Simulation summary

a regular Si-Si bond with added N near the interface of SiO2 on Si(001) (model 3), 1.6 Å into the Si from interface 1 by r2SCAN (remark: one site in one model; its rebonding leaves an atom further out short of a bond; not checked against measurements) -> binding energy (positive if bound) relative to a free N atom (charge 0 before and after) 5.71 eV, binding energy (positive if bound) relative to a free N atom (Fermi level at the CBM of Si) 5.96 eV
zinc blende AlN with Mg on 16.7% of the cation sites and Sn on 16.7% of the cation sites, stress-free, one quasi-random Al32Mg8Sn8N48 cell by r2SCAN (remark: not checked against measurements) -> energy relative to the wurtzite phase 17.0 meV per formula unit
H-covered 3C-SiC(001)(2×1), neutral B atom on Si's site, A = 1.52 nm² per surface cell by r²SCAN+rVV10 (remark: a carrier lies partly on the slab's underside; includes a rearrangement of the surface) -> mean length of the B atom's bonds to the host (in the third atomic layer (under a dimer row)) 1.63 Å
rhombohedral BaTiO3 [R3m], interstitial Pd, with the pure elements as reservoirs by r²SCAN with HSE06 band edges (remark: a lower state may be missing; not checked against measurements) -> formation energy with Fermi level in mid gap 3.57 eV, most stable charge with Fermi level in mid gap 2 e
CuAl₂ (copper dialuminide) [I4/mcm, no. 140], random substitution of aluminum by tungsten, concentration 4% on the aluminum sublattice, 2.9 per 100 sites overall, frozen ions, orientationally averaged by LDA + Kubo-Greenwood on PBEsol geometries -> residual resistivity 46.6 μΩ cm, residual resistivity per defect concentration 16 μΩ cm per % of sites
As dangling-bond defect (Ga2In back-bonded) in the near-interface region of the Al₂O₃/In₀.₅Ga₀.₅As(110) stack, 1.1 Å into the In0.5Ga0.5As from interface 2, the lower (110) face of In0.5Ga0.5As against Al2O3, total charge -1, reaction: As-H + H in a bond of the channel → bare As + H2 by HISS (remark: one path at one site in one model; the bonds that change differ from those named; the reactants have a lower arrangement; not checked against measurements) -> forward barrier 0.71 eV
adsorbate-free rutile-type TiO₂(110), ordered monolayer of the carboxylic acid C19H38O2 (R-COOH → RCOO* + H*, R = octadecyl, H* on a surface anion), 2.61 molecules per square nanometre, with 1 in the computational cell by rev-vdW-DF2 (remark: this kind of calculation missed its lab check; sensitive to the slab's thickness; such tilts were far too large) -> tilt of the tails from the surface normal 63 degrees
P diffusion along the (20-21)[1-210] symmetric tilt grain boundary in hcp Ru by RPBE (remark: the same calculation in r2SCAN missed its lab check) -> segregation energy from its most stable site in bulk Ru (negative if bound) -1.29 eV
a bilayer of GaSe-type GaInS2 (S-Ga-In-S from the bottom) on SnSe2 in AbC BaaB stacking, sites lettered from the bottom, anions in capitals, strained to a common lattice by rev-vdW-DF2 (remark: not checked against measurements) -> valence band maximum relative to the vacuum above -6.330 eV, conduction band minimum relative to the vacuum above -5.726 eV
IrSi (iridium monosilicide) [Pnma, no. 62], V_Ir–I complex, I coordinated by 6 Si and 4 Ir by r2SCAN (remark: rough, from a coarse k-mesh) -> relaxation volume 16.8 Å³
amorphous 5:1:3 indium-gallium-zinc oxide, nearest metal to an H on metal at an O vacancy holding two H (charge 0) by r²SCAN ΔSCF (remark: not checked against measurements; a learned potential made the glass; some sites include a lasting rearrangement of the glass) -> core-level In 3d binding-energy shift (relative to its element's mean in the defect-free film, mean over 8 sites where that is In) 0.02 eV, core-level In 3d binding-energy shift (relative to its element's mean in the defect-free film, lowest of 8 sites where that is In) -0.57 eV, core-level In 3d binding-energy shift (relative to its element's mean in the defect-free film, highest of 8 sites where that is In) 0.59 eV, scatter (1σ) of the core-level In 3d binding-energy shift (over 8 sites where that is In) 0.38 eV, core-level In 3d binding-energy shift (relative to its element's mean in the defect-free film, mean over the 4 sites where it's bonded to 4 O and 1 H) 0.10 eV, core-level In 3d binding-energy shift (relative to its element's mean in the defect-free film, mean over the 3 sites where it's bonded to 5 O and 1 H) -0.15 eV
RhCl(PF₃)₂* → Rh(PF₃)₂* + Cl* on Rh(111) precovered with 10.2 O/nm², in-plane cell area 1.57 nm² by harmonic transition-state theory on RPBE//rev-vdW-DF2 (remark: the barrier may be too high, as the path starts above the reactants' lowest state; may be too fast, as any rise to the separated fragments isn't counted) -> log10 of the forward rate constant in s⁻¹ (200 °C) 5.8, log10 of the forward rate constant in s⁻¹ (300 °C) 7.1, log10 of the forward rate constant in s⁻¹ (400 °C) 8.0, log10 of the reaction probability per collision from the gas (300 °C, if the layer doesn't block it) -11.4
W(110) slab with a p(2×1) array of O adatoms in threefold-coordinated hollows (½ monolayer), C atom (in CH3; bonded to 3 H, and to 3 W of the surface) of the adsorbed product of the step AlMe3 → AlMe2* + Me*, surface coverage 0.88 nm⁻² by r²SCAN ΔSCF on r²SCAN+rVV10 geometries (remark: not checked against measurements; the product may have lower forms) -> core-level C 1s binding-energy shift (relative to C bonded to 3 H and Al in gaseous AlMe3, after adding the adsorbate-free surface's work function) -0.47 eV, initial-state part of the C 1s shift (relative to C bonded to 3 H and Al in gaseous AlMe3, after adding the adsorbate-free surface's work function) 2.47 eV, final-state (screening) part of the C 1s shift (relative to C bonded to 3 H and Al in gaseous AlMe3, after adding the adsorbate-free surface's work function) -2.94 eV
amorphous In-Ga-Zn oxide (In:Ga:Zn = 1:1:4), Zn atom (bonded to 4 O; to 3 O without the defect; 3.87 Å from the defect) at an O vacancy with one H 3.8 Å away (charge -1; as H on metal; the missing O was bonded to 1 In, 1 Ga and 2 Zn; the metals nearest to the vacant site are Zn at 1.6 Å, In at 1.6 Å, Zn at 2.1 Å, Zn at 2.4 Å and Ga at 2.9 Å) by r2SCAN (remark: not checked against measurements; a learned potential made the glass; it may ionize in a larger cell; metals trap two of the electrons, and in HSE06 such forms are almost never as stable as charge +1; without the cell's charged background, about 0.2 eV higher per unit of positive charge; with the core hole its sign may differ) -> initial-state Zn 1s binding-energy shift (relative to its element's mean in the defect-free film) 0.31 eV, initial-state Zn 1s binding-energy shift (relative to the same atom without the defect) -0.39 eV
cubic Y2O3 [Ia-3], Al on Y's site next to a vacancy of O, charge +1, spin 1/2, on the Y site with 6 O at a mean 2.28 Å, about C1 symmetry, nucleus: O with 4 Y at 2.21 to 2.35 Å, 2.21 Å from the atom with the most spin by DD-PBE0 on HSE06 geometries -> isotropic ¹⁷O hyperfine coupling a -18.8 MHz, axial ¹⁷O hyperfine coupling b (A∥ = a + 2b) -4.33 MHz, net spin on the atom (in its Voronoi cell) 0.068 electrons
a CuInP2S6-type monolayer of CuAlP2Se6, in a form with no polar shift, on its own relaxed lattice by r²SCAN+rVV10 (remark: not checked against measurements) -> energy relative to the polar form 35.15 meV per 10-atom cell
amorphous 3:1:1 indium-gallium-zinc oxide, O atom (bonded to 3 In at 2.00 to 2.07 Å), defect-free, melt-quenched sample 7 by HSE06 on r²SCAN geometries (remark: such values missed their lab check; a learned potential made the glass) -> quadrupole coupling C_Q of ¹⁷O 5.55 MHz
Cd-doped wurtzite ZnS with Cd on 41.7% of cation sites, relaxed lattice parameters and positions (zero stress), one Zn₂₈Cd₂₀S₄₈ SQS, no configurational averaging by HSE06 (remark: not checked against measurements) -> lattice constant a 3.971 Å, lattice constant c 6.484 Å
amorphous InGaZnO₄ containing an Cl_i defect, at a site where it rests at charge -1 as a chloride ion, with Cl bonded to Zn at 2.63 Å, In at 2.69 Å, Zn at 2.81 Å, In at 2.96 Å, Fermi level at the conduction band minimum, against ½Cl2 by HISS (remark: a learned potential made the glass; not checked against measurements; one site in one model) -> formation energy (charge -1) -1.09 eV
non-crystalline In-Zn oxide of metal composition In:Zn = 2:1, In atom (bonded to 5 O; 2.80 Å from the defect) at two interstitial H from a split H2 (charge 0; as one H on metal and a hydroxyl; the metals nearest to either H are Zn at 1.7 Å, In at 2.1 Å, In at 2.6 Å, In at 2.8 Å and In at 2.9 Å) by r2SCAN (remark: such values missed their lab check, which had only other elements; a learned potential made the glass) -> quadrupole coupling C_Q of ¹¹⁵In 162 MHz, field-gradient asymmetry η 0.76
loss of one Cl atom from adsorbed AlClI₂ to the surface, forming AlI₂* and Cl*, on Al-terminated Ni₂Al₃(10-11) by r²SCAN+rVV10//rev-vdW-DF2 (remark: this method puts whole depositions too far uphill) -> reaction energy (each species adsorbed separately) 0.16 eV
non-crystalline Ga-Zn oxide of metal composition Ga:Zn = 1:2, O atom (bonded to 4 Zn; 3.31 Å from the defect) at interstitial H (charge -1; as a hydroxyl; nearest metals Zn at 2.4 Å, Zn at 2.6 Å, Zn at 2.6 Å, Zn at 2.6 Å and Zn at 2.7 Å) by LAK on r²SCAN geometries (remark: such values missed their lab check; a learned potential made the glass; metals trap two of the electrons, and in HSE06 such forms are almost never as stable as charge +1; includes a lasting rearrangement of the glass) -> quadrupole coupling C_Q of ¹⁷O 1.42 MHz
SiO2 on 4H-SiC(11-20), Si atom (bonded to 3 O at 1.59 to 1.63 Å and 1 Si at 2.39 Å; 1.1 Å from the defect's centre; 4.2 Å into the amorphous SiO2 from the interface) at an O vacancy (charge 0; 3.1 Å into the amorphous SiO2 from the interface) in a stack by PBEsol ΔSCF on HSE06 geometries (remark: atoms' shifts narrowly missed their lab check; one small model of the interface; the frozen core made Si's shifts 12% too large in test molecules; includes this model's interface dipole) -> core-level Si 2p binding-energy shift (relative to the mean line inside the 4H-SiC without the defect) 1.69 eV, initial-state part of the Si 2p shift (relative to the mean line inside the 4H-SiC without the defect) 0.61 eV, final-state (screening) part of the Si 2p shift (relative to the mean line inside the 4H-SiC without the defect) 1.08 eV
rhombohedral perovskite lanthanum aluminate, C_La, growth conditions chosen to minimise the dopant's formation energy, chemical potentials of 0 eV (C) and -6.12 eV (La) referenced to the elements by r²SCAN with HSE06 band edges (remark: an unsure finite-size correction; not checked against measurements) -> formation energy with Fermi level at valence band top (charge -3) 17.62 eV